Calculated properties

1. zinc-blende SiGe (F-43m), B on Ge's site next to a vacancy of Si, an ordered alloy, charge 0, spin 1/2, about Cs symmetry: r2SCAN on HSE06 geometries net spin magnetization summed over all B sites 0.00 electrons, net spin magnetization summed over all Ge sites 0.71 electrons, net spin magnetization summed over all Si sites 0.29 electrons
2. baddeleyite-type HfO2, B_Hf center, charge state 0, total spin 1/2, approximate point group C1: DFT-HSE06 net spin magnetization summed over all B sites 0.00 electrons, net spin magnetization summed over all Hf sites -0.03 electrons, net spin magnetization summed over all O sites 1.03 electrons
3. beta-Si3N4, (O_N–B_Si) defect complex, S = 1/2 center of charge -1 and roughly C1 symmetry, on the N site coordinated by 3 Si at 1.74 Å on average: DFT-HSE06 (remark: this charge is never the stable one) net spin magnetization summed over all B sites 0.49 electrons, net spin magnetization summed over all N sites 0.24 electrons, net spin magnetization summed over all O sites 0.01 electrons, net spin magnetization summed over all Si sites 0.26 electrons
4. quartz (SiO2) (P3221), (Cu_i–B_Si) defect complex, charge state -1, total spin 1/2, approximate point group C2: DD-PBE0 on HSE06 geometries (remark: this charge is never the stable one) net spin magnetization summed over all B sites 0.00 electrons, net spin magnetization summed over all Cu sites 0.33 electrons, net spin magnetization summed over all O sites 0.42 electrons, net spin magnetization summed over all Si sites 0.25 electrons
5. h-BN, (H_i–V_B) defect complex, expt. lattice, defect charge -1, total spin 1/2, symmetry ≈ C2v: PBEsol on HSE06 geometries net spin magnetization summed over all B sites 0.04 electrons, net spin magnetization summed over all H sites 0.03 electrons, net spin magnetization summed over all N sites 0.93 electrons
6. 4H-SiC (P63mc), interstitial B, 4H polytype, charge +2, spin 1/2, about C3v symmetry: DD-PBE0 on HSE06 geometries net spin magnetization summed over all B sites 0.41 electrons, net spin magnetization summed over all C sites 0.32 electrons, net spin magnetization summed over all Si sites 0.26 electrons
7. MgO, B_Mg center, defect charge 0, electron spin 1/2, point symmetry close to C_3v: r2SCAN on HSE06 geometries net spin magnetization summed over all B sites 0.66 electrons, net spin magnetization summed over all Mg sites 0.06 electrons, net spin magnetization summed over all O sites 0.28 electrons
8. Si, (V_Si–B_Si) defect complex, q = 0, S = 1/2, approximate Cs symmetry: DFT-HSE06 net spin magnetization summed over all B sites 0.01 electrons, net spin magnetization summed over all Si sites 1.00 electrons
9. GaN, (V_Ga–B_Ga) defect complex, charge state 0, total spin 3/2, approximate point group C1: r2SCAN on HSE06 geometries net spin magnetization summed over all B sites -0.01 electrons, net spin magnetization summed over all Ga sites -0.04 electrons, net spin magnetization summed over all N sites 3.06 electrons